Computed values

- Cs4Se2TeS3 (Cc, monoclinic), P1 order with 62% unlike pairs: DFT-HSE06 (remark: doubtful: a label or description may not fit the structure that was computed) calculated energy band gap 1.87 eV
- In5GaP4Sb2 (Pm, monoclinic): DFT-HSE06 calculated smallest valence-to-conduction band gap at the same k-point 0.266 eV
- Ba3La4O9 (R3): LC-ωPBE calculated energy band gap 9.60 eV
- Zr4O2SbS (P-6m2, hexagonal), +2.25% shear strain between [0001] and [1-100]: v2-sregTM average DOS within approximately ±0.2 eV of the Fermi level 0.500 states/eV per atom
- Ru-Rh-Ni-Cu compound RuRhNi2Cu8 (I4/mmm, tetragonal): DFT-PBEsol elastic constant C33 224.6 GPa, elastic constant C44 113.8 GPa, largest single-site spin moment (m_max) 0.518 μ_B, Poisson's ratio (Voigt–Reuss–Hill average) 0.352, longitudinal wave speed cL in a polycrystal 5.336 km/s, shear sound speed (polycrystalline) 2.549 km/s
- Ag8SbP2 (C2/m, monoclinic): PET-OMat-S (machine-learned potential) volume 19.2 Å^3/atom
- NbV2Si (niobium vanadium silicide) (Ama2, orthorhombic): r2SCAN+D3(BJ) formation energy per atom -0.45 eV per atom
- D019 MoCo3, -3% uniaxial strain along [1-100]: EAM (force field) energy difference ΔE with respect to the unstrained lattice -54.02 meV per atom, stress along the uniaxial loading direction (positive for tension) 3.821 GPa
- Ti3VO8 (titanium vanadium oxide) (C222, orthorhombic), -1.5% biaxial strain in the (100) plane: DFT-PBEsol magnetic moment per atom 0.08 μB/atom
- Au-Ag compound AuAg8 (I4/mmm, tetragonal), +1.5% biaxial strain in the (001) plane: GFN1-xTB (tight binding) energy difference ΔE with respect to the unstrained lattice 1.321 meV per atom, average of the two in-plane principal stresses (tension taken as positive) 0.822 GPa
- NaScTe2 (R-3m): PET-OMat-S (machine-learned potential) softest optical mode frequency at q = 0 (negative if unstable) 87.84 1/cm
- TiV2SnS8 (P2/m): rVV10 formation energy per atom -0.90 eV per atom
- hafnium trisulphide (P2_1/m, monoclinic), -3% uniaxial strain along [100]: rev-vdW-DF2 harmonic average of the effective mass of holes over crystal directions 0.701 mₑ, energy difference ΔE with respect to the unstrained lattice 7.509 meV per atom, stress along the uniaxial loading direction (positive for tension) -4.023 GPa
- Nb-Mo compound NbMo7 (P4/mmm, tetragonal): SCAN average DOS within approximately ±0.2 eV of the Fermi level 0.498 states/eV per atom
- Cd2SeTe (P-4m2, tetragonal), +3% uniaxial strain along [100]: DFT (LDA) volume 30.7 Å^3/atom
- SrNiSn3 (I4mm): HSEsol calculated energy band gap 0.00 eV [measured: band gap 0 eV (a metal, no gap)]